DFT results

AgSn2 (Fm-3m, no. 225), biaxial ε∥ = -1.6%, (111) plane by HSE06 → near-Fermi-level density of states (DOS, window half-width ≈ 0.2 eV) 0.399 states/eV per atom, direction-averaged in-plane stress σip (positive for tension) 1.646 GPa
As3AlN3P (P3m1) by LDA → near-Fermi-level density of states (DOS, window half-width ≈ 0.2 eV) 0.255 states/eV per atom